First-principles data

## GeSi5 in P-3m1, no. 164, +2% uniaxial strain along [0001]
CHGNet 0.3.0 (machine-learned potential) results
strain energy per atom: 2.074 meV/atom
σ (uniaxial, tension positive): 1.357 GPa

## cinnabar-type HgO, +1.5% biaxial strain in the (10-10) plane
r2SCAN+D3(BJ) results
strain energy per atom: 1.254 meV/atom
mean biaxial stress (tension positive): 0.980 GPa

## kesterite-type Cu2S4SnZn, -3.6% uniaxial strain along [110], other dimensions held
SG4 results
strain energy per atom: 10.68 meV/atom
σ (uniaxial, tension positive): -4.786 GPa

## As3In7P2Sb2 in R3m, no. 160, +0.5% uniaxial strain along [0001]
PET-OMat-S (machine-learned potential) results
strain energy per atom: 0.169 meV/atom
σ (uniaxial, tension positive): 0.367 GPa